First-principles data

| crystal | case | functional | remark | energy relative to the same capacitor with a film that started polar [meV per formula unit] |
|---|---|---|---|---|
| a shorted capacitor of tetragonal (P42/nmc) ZrO2 (100) between O-ended IrO2(100) electrodes | 8 cation planes thick, clamped to the polar phase's lattice, pseudocubic indices, fourfold axis in the plane along the polar phase's long axis, rutile IrO2 strained to fit the film, single domain | LDA on r2SCAN+rVV10 geometries | not checked against measurements; an electrode reconstructed in the reference capacitor; an interface reacted in the reference capacitor; the film didn't stay polar in the reference capacitor | -3 |